Computed values

Al3AgCuSc [P63/mmc]
functional: OFR2
remark: doubtful: it includes the strain energy of another functional's geometry
energy of mixing from ScCu2Al3 and ScAg2Al3 in the P6/mmm structure: 22.44 meV/atom